Simulation summary

compound  symmetry  system  functional  remark  principal ¹⁷O hyperfine value (smallest in size) [MHz]  principal ¹⁷O hyperfine value (middle in size) [MHz]  principal ¹⁷O hyperfine value (largest in size) [MHz]  core-polarization part of the isotropic ¹⁷O hyperfine coupling [MHz]
sapphire (Al2O3)  -  (La_Al–Ga_Al) defect complex, charge -1, spin 1/2, about C1 symmetry, nucleus: O with 3 Al at 1.79 to 1.91 Å and 1 Ga at 2.00 Å, 2.0 Å from the atom with the most spin  HSE  this charge is never the stable one  -124  -124  -169  10.1
baddeleyite (ZrO2)  -  (V_O–La_Zr) defect complex, charge -2, spin 1/2, on the O site with 3 Zr at a mean 2.09 Å, about C1 symmetry, nucleus: O with 4 Zr at 2.15 to 2.25 Å, 2.2 Å from the atom with the most spin  HSE  -  3.71  5.71  -9.46  2.08
ZrHfO4  Pc  (Ti_Hf–C_O) defect complex, polar orthorhombic phase, Hf and Zr in alternate (001) planes, charge +1, spin 1/2, on the O site with 2 Hf and 1 Zr at a mean 2.11 Å, about C1 symmetry, nucleus: O with 2 Zr at 2.00 to 2.08 Å and 1 Ti at 2.33 Å, 2.64 Å from the atom with the most spin  HSE  this charge is never the stable one  -8.75  -8.89  -21.4  3.20
monoclinic HfO2  -  (Sn_Hf–Nb_Hf) defect complex, charge 0, spin 1/2, about C1 symmetry, nucleus: O with 1 Nb at 2.16 Å and 3 Hf at 2.16 to 2.26 Å, 2.16 Å from the atom with the most spin  HSE  -  4.61  5.49  -7.98  2.11
MgO  Fm-3m  (V_Mg–Sc_Mg) defect complex, charge 0, spin 1/2, about Cs symmetry, nucleus: O with 5 Mg at 2.00 to 2.06 Å, 3.06 Å from the atom with the most spin  HSE  HSE06, which gave the structure, may spread the hole too far  2.55  2.55  -15.5  4.89
cubic Y2O3  Ia-3  F on O's site next to a vacancy of Y, charge -1, spin 1/2, on the Y site with 6 O at a mean 2.28 Å, about C1 symmetry, nucleus: O with 4 Y at 2.26 to 2.32 Å, 2.79 Å from the atom with the most spin  HSE  this charge is never the stable one  0.98  1.02  -21.2  6.10
tetragonal TiSrO3  I4/mcm  Os_Ti, charge 0, spin 1, about C1 symmetry, nucleus: O with 1 Os at 1.93 Å, 1 Ti at 2.04 Å and 2 Sr at 2.68 Å, 1.93 Å from the atom with the most spin  HSE  some of the distortion may be the host's own  9.04  -11.1  -12.1  10.3
beta-Ga2O3  C2/m  (Li_Ga–Fe_Ga) defect complex, charge -2, spin 5/2, on the Ga site with 6 O at a mean 2.00 Å and the Ga site with 6 O at a mean 2.00 Å, about C1 symmetry, nucleus: O with 3 Ga at 1.85 to 2.11 Å and 1 Fe at 2.08 Å, 2.08 Å from the atom with the most spin  HSE  -  -6.84  -7.12  -15.7  2.07